La₆As₃TeS₂ in C2/m by r2SCAN+rVV10 → worst-axis resistivity scaling figure of merit ρ0 × λ 25.5 ×10⁻¹⁶ Ω m²
BaPd2SnP in P4/nmm by r2SCAN → worst-axis resistivity scaling figure of merit ρ0 × λ 22.5 ×10⁻¹⁶ Ω m²
Sc₂Cu₂Ga in Immm by r2SCAN → worst-axis resistivity scaling figure of merit ρ0 × λ 15.0 ×10⁻¹⁶ Ω m², spin polarization of the current 1 %
SrMg2Sn in P4/nmm by r2SCAN → worst-axis resistivity scaling figure of merit ρ0 × λ 508 ×10⁻¹⁶ Ω m²
Ti3Nb2Rh2 in I4/mmm by r2SCAN → worst-axis resistivity scaling figure of merit ρ0 × λ 37.8 ×10⁻¹⁶ Ω m²
Mg₄RhIrSi₂ in P6̄m2 by r2SCAN → worst-axis resistivity scaling figure of merit ρ0 × λ 431 ×10⁻¹⁶ Ω m²
ErFe6Ge6 in P6/mmm by r2SCAN → worst-axis resistivity scaling figure of merit ρ0 × λ 26.9 ×10⁻¹⁶ Ω m²
HfZr₃Ag₂ in P4mm by r2SCAN → worst-axis resistivity scaling figure of merit ρ0 × λ 19.9 ×10⁻¹⁶ Ω m²
Zr₃Co₂PtAl₃ in P6̄2m by r2SCAN → worst-axis resistivity scaling figure of merit ρ0 × λ 43.0 ×10⁻¹⁶ Ω m²
FeIr₅Al₄ in P4/mmm by r2SCAN → worst-axis resistivity scaling figure of merit ρ0 × λ 55.2 ×10⁻¹⁶ Ω m², spin polarization of the current 20 %
LiTi₃Se₆ in P3̄m1 by r2SCAN+rVV10 → worst-axis resistivity scaling figure of merit ρ0 × λ 708 ×10⁻¹⁶ Ω m², spin polarization of the current 66 %
ScIrAl in P6̄2m by r2SCAN → worst-axis resistivity scaling figure of merit ρ0 × λ 28.1 ×10⁻¹⁶ Ω m²
Sc₅TiAl₄ in P4/mmm by r2SCAN → worst-axis resistivity scaling figure of merit ρ0 × λ 87.4 ×10⁻¹⁶ Ω m²
Y₈IrCu₂ in C2/m by r2SCAN → worst-axis resistivity scaling figure of merit ρ0 × λ 38.8 ×10⁻¹⁶ Ω m², spin polarization of the current 13 %
BaSrNb₂O₆ in P4/mmm by r2SCAN → worst-axis resistivity scaling figure of merit ρ0 × λ 15.6 ×10⁻¹⁶ Ω m²
CaIrSn in P4/nmm by r2SCAN → worst-axis resistivity scaling figure of merit ρ0 × λ 28.5 ×10⁻¹⁶ Ω m²
CaCu2In3 in P6/mmm by r2SCAN → worst-axis resistivity scaling figure of merit ρ0 × λ 15.7 ×10⁻¹⁶ Ω m²
Y₅Zn in C2/m by r2SCAN → worst-axis resistivity scaling figure of merit ρ0 × λ 42.3 ×10⁻¹⁶ Ω m²
LaRhN₃ in Cmmm by r2SCAN → worst-axis resistivity scaling figure of merit ρ0 × λ 44.6 ×10⁻¹⁶ Ω m²
Ir2PtZn4 in Cmmm by r2SCAN → worst-axis resistivity scaling figure of merit ρ0 × λ 21.7 ×10⁻¹⁶ Ω m²
Rh₂Pt₆Cu in C2/m by r2SCAN → worst-axis resistivity scaling figure of merit ρ0 × λ 10.8 ×10⁻¹⁶ Ω m², spin polarization of the current 12 %
Sm₄Co₃Ga₁₆ in P4/mmm by r2SCAN → worst-axis resistivity scaling figure of merit ρ0 × λ 103 ×10⁻¹⁶ Ω m²
Sc5Ge3 in I4/mcm by r2SCAN → worst-axis resistivity scaling figure of merit ρ0 × λ 39.5 ×10⁻¹⁶ Ω m², spin polarization of the current 13 %
Mg₅In₄Sn in P4/mmm by r2SCAN → worst-axis resistivity scaling figure of merit ρ0 × λ 11.8 ×10⁻¹⁶ Ω m²